Calculated properties

Compound & Symmetry & Case & Theory & Remark & Result & experimental value \\
\hline
CrB-type niobium monoboride & - & +2.25% equibiaxial strain in (001) & OFR2 & - & R at 589 nm 51.36 %; 589 nm refractive index 3.213; imaginary refractive index (589 nm) 2.945; 193 nm refractive index 1.867; imaginary refractive index (193 nm) 2.366 & - \\
ZrTaNi$_{2}$Au$_{2}$Al$_{2}$ & P3m1, No. 156 & - & GGA-PBEsol & - & R at 589 nm 51.56 %; 589 nm refractive index 4.344; imaginary refractive index (589 nm) 2.704; 193 nm refractive index 1.662; imaginary refractive index (193 nm) 2.263 & - \\
epsilon-Fe2N-type ditungsten carbide & - & +2% equibiaxial strain in (11$\bar{2}$0) & r²SCAN & doubtful: two programs disagree under PBEsol & R at 589 nm 51.90 %; imaginary refractive index (589 nm) 2.985; imaginary refractive index (193 nm) 2.197 & - \\
BeHg$_{3}$STe$_{3}$ & Pmm2, No. 25 & - & r²SCAN & - & R at 589 nm 37.98 %; 589 nm refractive index 3.685; imaginary refractive index (589 nm) 1.347; 193 nm refractive index 1.706; imaginary refractive index (193 nm) 2.261 & - \\
ZrIrCuAl & F$\bar{4}$3m, No. 216 & - & SCAN & - & R at 589 nm 43.20 %; 589 nm refractive index 4.101; imaginary refractive index (589 nm) 1.692; 193 nm refractive index 1.969; imaginary refractive index (193 nm) 2.669 & - \\
VWTi2C4 & R-3m & - & r²SCAN & - & R at 589 nm 43.60 %; 589 nm refractive index 3.273; imaginary refractive index (589 nm) 2.226; 193 nm refractive index 2.058; imaginary refractive index (193 nm) 2.410 & - \\
Mn$_{2}$FePtPd$_{2}$ & P4mm, No. 99 & +3% uniaxial strain parallel to [110] & r²SCAN & not the ground state & R at 589 nm 51.76 %; 589 nm refractive index 2.352; imaginary refractive index (589 nm) 2.875; 193 nm refractive index 1.071; imaginary refractive index (193 nm) 1.802 & - \\
Ta$_{2}$TiWCo$_{8}$ & P$\bar{4}$m2, No. 115 & P = 2 GPa & r²SCAN & - & R at 589 nm 59.37 %; 589 nm refractive index 3.261; imaginary refractive index (589 nm) 3.734; 193 nm refractive index 1.259; imaginary refractive index (193 nm) 2.360 & - \\
ScCdGa & P-6m2 & on the lattice of ScAgGa & r²SCAN & - & R at 589 nm 48.05 %; 589 nm refractive index 3.032; imaginary refractive index (589 nm) 2.662; 193 nm refractive index 0.842; imaginary refractive index (193 nm) 2.303 & - \\
C49 zirconium disilicide & - & - & MVS & - & R at 589 nm 51.74 %; 589 nm refractive index 4.094; imaginary refractive index (589 nm) 2.826; 193 nm refractive index 1.910; imaginary refractive index (193 nm) 2.809 & refractive index 3.544 \\
Y$_{3}$PdAg$_{2}$ & P4/mmm, No. 123 & - & r²SCAN & - & R at 589 nm 46.95 %; 589 nm refractive index 1.431; imaginary refractive index (589 nm) 2.209; 193 nm refractive index 1.373; imaginary refractive index (193 nm) 2.121 & - \\
SrAg2F8 & I422 & - & GGA-PBEsol & doubtful: two programs disagree under PBEsol & R at 589 nm 10.06 % & - \\